Formula & Space group & Case & Functional & Remark & Energy relative to the P3m1 ordering with 23% unlike pairs [meV atom⁻¹] \\
\hline
Nb2S2SeTe & P3m1 & P3m1 order with 31% unlike pairs & DFT (PBEsol) & doubtful: it includes the strain energy of another functional's geometry & -17.25 \\